DFT results

interstitial H near the interface of SiO2 on Si0.75Ge0.25(110) strained to Si, 0.3 Å into the Si0.75Ge0.25 from interface 1, bonded to 2 Si at charge +1, bonded to 1 Si at charge -1; r²SCAN (remark: one site in one model; the same calculation in HSE06 missed its lab check); defect transition level (+1/-1) above EV of Si0.75Ge0.25 0.28 eV
S on Si's site with added H near the interface of pseudomorphic Si0.75Ge0.25 on Si(001), 3.4 Å into the Si from interface 1; HSE06 (remark: one site in one model; this method missed its lab check); defect transition level (+1/0) above EV of Si0.75Ge0.25 0.77 eV